Compound, Case, Method, Remark, Result
reconstructed clean m-ZrO2(001) surface, "recoil ejection of O from the surface, outermost O atom with 2 O-Zr bonds to the surface, recoil along the outward surface normal, 1.07 nm² cell, 0 K", r²SCAN molecular dynamics, not checked against measurements, estimated outward kinetic energy of the ejected O atom after a recoil of 10.22 eV 0.30 eV; estimated outward kinetic energy of the ejected O atom after a recoil of 13.41 eV 3.68 eV
reconstructed F-terminated amorphous Al2O3, "recoil ejection of O from the surface, PKA: O with 2 O–Al bonds to the surface, depth from topmost atom: 2.28 Å, direction: outward normal, cell: 1.11 nm², temperature: 0 K", r²SCAN molecular dynamics, not checked against measurements; a learned potential made the glass, estimated outward kinetic energy of the ejected O atom after a recoil of 10.96 eV 0.02 eV; estimated outward kinetic energy of the ejected O atom after a recoil of 13.18 eV 2.94 eV
"rearranged form of fluorinated wurtzite ZnO(10-10), with F", "recoil ejection of O from the surface, kick 25° from the outward normal at a random open azimuth to the O atom, which has 3 O-Zn bonds to the surface and lies 1.73 Å below the highest atom, 1.34 nm² cell at 0 K", r²SCAN molecular dynamics, not checked against measurements, estimated outward kinetic energy of the ejected O atom after a recoil of 7.681 eV 0.14 eV; estimated outward kinetic energy of the ejected O atom after a recoil of 8.103 eV 0.49 eV; estimated outward kinetic energy of the ejected O atom after a recoil of 10.67 eV 2.67 eV